delafossite AgScO2 (R-3m), O vacancy; DD-RSH-CAM (remark: further charges may be stable); transition level above valence band (+2/+1): 1.48 eV; transition level below conduction band (+2/+1): 2.76 eV; transition level above valence band (+1/0): 2.26 eV; transition level below conduction band (+1/0): 1.98 eV
trigonal Se, V_Se center; r2SCAN+rVV10 with HSE06 band edges (remark: From another starting structure this defect rearranged the whole cell, so a lower form exists, its energies are upper limits, and its levels may be wrong); transition level above valence band (+1/0): 0.21 eV; transition level below conduction band (+1/0): 1.36 eV; transition level above valence band (0/-1): 0.51 eV; transition level below conduction band (0/-1): 1.06 eV; transition level above valence band (-1/-2): 1.04 eV; transition level below conduction band (-1/-2): 0.53 eV
normal spinel Al2MgO4, N_O center; HSE06; transition level above valence band (0/-1): 2.74 eV; transition level below conduction band (0/-1): 4.44 eV
andalusite (Al2SiO5), B_Si center; r2SCAN with HSE06 band edges; transition level above valence band (0/-1): 2.24 eV; transition level below conduction band (0/-1): 4.59 eV